Simulation summary

| crystal | case | theory | remark | N 1s BE (vs. E_vac of the adsorbate-free surface, one-point calibration to experiment) [eV] | E_B(N 1s) − E_B(substrate N 1s) [eV] |
|---|---|---|---|---|---|
| β-Si3N4(0001) termination carrying 6.0 NH2 + 6.0 NH per nm² | N atom (in Cl3H5HfN3Ti; bonded to 2 H, Ti and Hf) of the adsorbed product of the step Hf-N-H* + TiCl4 → Hf-N-TiCl3* + HCl (earlier: HfCl4 binds at N-H and loses Cl as HCl, then NH3 replaces the grafted group's Cl with NH2, releasing HCl (three times)), at a coverage of 0.67/nm² | PBEsol ΔSCF on r²SCAN+rVV10 geometries | its lab check passed, but had no case like this; the product may have lower forms | 401.57 | 1.01 |